First-principles data

- monolayer SnSSe on monolayer ZrS2, Se-Sn-S from the bottom, in AbC CbA stacking, sites lettered from the bottom, anions in capitals, strained to a common lattice: r2SCAN+rVV10 (remark: not checked against measurements) energy relative to AbC AcB stacking 71.94 meV per unit cell, interlayer spacing between the facing atomic planes 3.685 Å, electrostatic potential step (vacuum above minus below) -216.3 mV
- Hf-O bond breaking by HF(aq) in HfO2 modeled as a Hf(OH)3-OHf(OH)3 cluster, 1 further explicit water, etchant at 1 mol/L, a path on which the metal first binds the new group: r2SCAN-D4/SMD//B3LYP-D4 (remark: this method missed its lab check; the change with temperature is unreliable; the metal has fewer neighbors than in many solids, so may react far more easily than its film; the metal may hold too few waters; ωB97M-V's barriers on metals are below measured ones; forms with a further bridge, which can be much lower, were left out) log10 of the Eyring rate per bond in s⁻¹ (80 °C, 1 mol/L of etchant) 3.2
- aluminum nitride AlN, technetium atom occupying an aluminum lattice site, charge -1, spin 5/2, about C3v symmetry, nucleus: Tc with 4 N at 2.14 to 2.15 Å, part of the defect and with the most spin: PBEsol on HSE06 geometries net spin on the atom (in its Voronoi cell) 3.482 electrons
- β-Si3N4(0001) with 6.0 NH2/nm² and 6.0 NH/nm², band of the scissor of NH2 bonded to Ru and Si (one mode per cell) at the reacting site after the step Ru(chd)(CO)3 → Ru(chd)(CO)2* + CO (chd = 1,3-cyclohexadiene), 1.5 nm² cell: DFT-PBEsol (remark: such values missed their lab check in r2SCAN+rVV10; the product may have lower forms) harmonic wavenumber 1523 cm-1
- GaAlAs2 (P-4m2) with S on 6.25% of the As sites (1.4×10²¹ cm⁻³), ordered alloy, periodic array of neutral dopants, at the undoped r2SCAN lattice, no spin-orbit coupling: HSE06 on r2SCAN geometries (remark: not checked against measurements; the sampled k-points may miss some valleys) Fermi level above the conduction band edge 0.482 eV
- tetragonal titanium aluminum nitride TiAlN2 (I4_1/amd, tetragonal), V_Ti–Ar complex, Ar next to 6 N and 7 Ti and 5 Al, one Al atom moved from its own site to a site of Ti, including the vacancy's formation, Ar taken from Ar gas, removed Ti referred to the pure element: RPBE on rescaled r2SCAN geometries (remark: not checked against measurements) solution energy (without zero-point energy) 10.88 eV, solution energy (with zero-point energy from r2SCAN) 10.94 eV
- gaseous Pd(OH)2, name: dihydroxopalladium: G0W0@ωB97X-D3(BJ)//ωB97X-D3(BJ) (remark: not checked against measurements) binding energy of occupied level 13 (counted from the highest, with levels of like energy grouped) 17.3 eV, binding energy of occupied level 14 (counted from the highest, with levels of like energy grouped) 29.6 eV, binding energy of occupied level 15 (counted from the highest, with levels of like energy grouped) 30.2 eV
- initially bare Pd(111), after adsorbing 11.4 F per nm², 0.79 nm² cell: r2SCAN+rVV10 (remark: a rebuilt layer, which a real surface needn't reach; from a provisional projection; its electronic state is in doubt; r2SCAN+rVV10's magnetism here may be an artefact) mean F-Pd ICOHP (added F bonded to 2 Pd) -2.12 eV, mean F-Pd bond order ICOBI (added F bonded to 2 Pd) 0.28
- otherwise hydrogen-covered (110) surface of silicon, reaction Ga(CH3)2* + H* → GaCH3* + CH4(g) (elimination from an adsorbed fragment; the group's CH3 leaves with the other site's H) at two bonded surface atoms (Ge-Ga(CH3)2 and Ge-H), 1.25 nm² cell: r2SCAN+rVV10 (remark: not checked against measurements) reaction energy (to the separated products) 0.77 eV, reaction energy (to the separated products, at the best site found) 0.71 eV, reaction energy (to the adsorbed products, before desorption) 0.60 eV, desorption energy of the gaseous product 0.17 eV
- alpha-Al2O3 (R-3c, rhombohedral), beryllium atom occupying an aluminum lattice site, net spin 3 μB at charge +2 and 2 μB at charge +1: DFT-HSE06 (remark: the spin is unsure) transition level above valence band (+2/+1) 0.39 eV, transition level below conduction band (+2/+1) 7.72 eV
- short-circuited ZrN(111)/Hf0.5Zr0.5O2(001)/ZrN(111) capacitor with a polar Pca2_1 film and N-terminated electrodes, 8 cation planes thick, ordered alloy, rock-salt ZrN strained to fit the film, abrupt single-domain model, polarization counted from cubic fluorite: LDA on r2SCAN+rVV10 geometries (remark: not checked against measurements; the electrode is strained by up to 6.7%; an electrode reconstructed) out-of-plane electric field in the film (negative if it opposes the polarization) 2.7 MV/cm
- a Si dangling bond (backed by three O) near the interface of SiO2 on the polar faces of 4H-SiC, 4.6 Å into the amorphous SiO2 from interface 1, the Si face, (0001), of 4H-SiC against SiO2, total charge 0, reaction: Si-H + H2S → Si-SH + H2: HISS + transition-state theory with a kT/h prefactor (remark: one path at one site in one model; an end point may not be fully relaxed; not checked against measurements) log10 of the zero-point-corrected forward rate per second (at 125 °C) -14.3, log10 of the zero-point-corrected forward rate per second (at 400 °C) -2.9
- 3C-SiC (F-43m, cubic), defect pair of a boron atom occupying a carbon lattice site and a boron atom occupying a carbon lattice site, 3C polytype, charge +1, spin 1/2, about Cs symmetry, nucleus: Si with 3 C at 1.88 to 1.89 Å and 1 B at 1.94 Å, 1.94 Å from the atom with the most spin, mean of 2 alike: PBEsol on HSE06 geometries (remark: probably depends on the cell's size) net spin on the atom (in its Voronoi cell) 0.003 electrons
- an extra Sn atom in amorphous Ni55W45, relaxed from the largest voids, mean over sites: DFT-r2SCAN (remark: not checked against measurements; a learned potential made the glass) solution energy (against bulk Sn) 0.45 eV
- addition RuOF4(g) + H2S(g) → Ru(OH)(SH)F4(g): r2SCAN-D4//ωB97X-D3(BJ) (remark: not checked against measurements; spin-contaminated; a far lower saddle may exist) activation enthalpy at 298 K (from separated reactants, singlet path) 77.0 kJ/mol
- gaseous GaMe2Cl, name: chlorodimethylgallium: binary-encounter-Bethe (BEB) theory on Hartree-Fock orbitals with an ωB97M-V threshold (remark: this method missed its lab check) peak total electron-impact ionization cross section 11.9 Å²
- gas-phase reaction MoH2Cp2 + SiCl(OSiH3)3 → MoH2CpCl + Si(OSiH3)3(cyclo[CHCHCHCHCH]), second reactant: a molecular model of a chloride; surface modeled: silica: transition-state theory with Eckart tunneling on r2SCAN-D4//ωB97X-D3(BJ) (remark: not checked against measurements) log10 of the rate constant in cm³ molecule⁻¹ s⁻¹ (100 °C, high-pressure limit) -43.3, log10 of the rate constant in cm³ molecule⁻¹ s⁻¹ (200 °C, high-pressure limit) -37.8, log10 of the rate constant in cm³ molecule⁻¹ s⁻¹ (300 °C, high-pressure limit) -34.2, log10 of the rate constant in cm³ molecule⁻¹ s⁻¹ (400 °C, high-pressure limit) -31.6
- β-Ga2O3 (C2/m), Li on Ga's site next to Sn on Ga's site, charge +1, spin 1, on the Ga site with 4 O at a mean 1.84 Å and the Ga site with 6 O at a mean 2.00 Å, about Cs symmetry, nucleus: Ga with 4 O at 1.81 to 1.89 Å, 1.89 Å from the atom with the most spin, mean of 2 alike: PBEsol on HSE06 geometries (remark: the sign means little, as η is near 1) quadrupole coupling eQVzz/h of ⁶⁹Ga 17.4 MHz
- orthorhombic magnesium zinc oxide MgZnO2 (Pmc2_1, orthorhombic), tantalum atom occupying a zinc lattice site, an ordered alloy: DFT-r2SCAN distance from the Ta atom to its nearest neighbour, O (charge +3) 1.87 Å, displacement of the Ta atom from the lattice site (charge +3) 0.25 Å, distance from the Ta atom to its nearest neighbour, O (charge +1) 1.87 Å, displacement of the Ta atom from the lattice site (charge +1) 0.17 Å
- individual Co atom on the (10-10) surface of Ru: r2SCAN+rVV10 (remark: this method missed its lab check on barriers; the slab's magnetism may be an artefact) hopping diffusion barrier in the second easiest direction 1.056 eV
- Sr4Ti3O10:Hf (Ruddlesden-Popper structure, 2 Hf in place of Ti per 2 f.u.), lowest arrangement found, stress-free, space group P21/c, the ideal Ruddlesden-Popper cell's axes a ≤ b, single domain at 0 K and fixed strain: DFT (LDA) (remark: the same calculation in r2SCAN+rVV10 missed its lab check; the Ruddlesden-Popper cell can't hold tilts that may lower it) permittivity between fields of ±1 MV/cm (along b) 125, polarization induced by 1 MV/cm (along b) 10.97 μC/cm², energy density stored at 1 MV/cm (along b) 4.65 J/cm³
- Ge, substitutional chromium impurity, at the measured lattice, charge 0, spin 1, about Td symmetry, nucleus: Ge with 4 Ge at 2.45 Å, 6.21 Å from the atom with the most spin, mean of 12 alike: r2SCAN on HSE06 geometries (remark: may be spin-contaminated; the isotropic part lacks core polarization) isotropic ⁷³Ge hyperfine coupling a 1.86 MHz, axial ⁷³Ge hyperfine coupling b (A∥ = a + 2b) 0.47 MHz
- a-In–Ga–Zn–O with cation ratio In:Ga:Zn = 4:1:1, Ga atom (bonded to 4 O; to 5 O without the defect; 3.94 Å from the defect) at an O vacancy (charge +2; the missing O was bonded to 3 In and 1 Ga; nearest metals Ga at 2.3 Å, In at 2.6 Å, In at 2.6 Å, In at 2.6 Å and Zn at 2.7 Å): DFT-r2SCAN (remark: not checked against measurements; a learned potential made the glass; without the cell's charged background, about 0.2 eV higher per unit of positive charge; with the core hole its sign may differ) initial-state Ga 1s binding-energy shift (relative to its element's mean in the defect-free film) 0.24 eV, initial-state Ga 1s binding-energy shift (relative to the same atom without the defect) 0.12 eV
- cubic tungsten nitride WN (Pm-3m, cubic), niobium atom occupying a tungsten lattice site: DFT-r2SCAN Bader charge of Nb 1.73 e, magnetic moment of Nb 0 μB, relaxation volume 1.8 Å³, shortest Nb-N distance 2.09 Å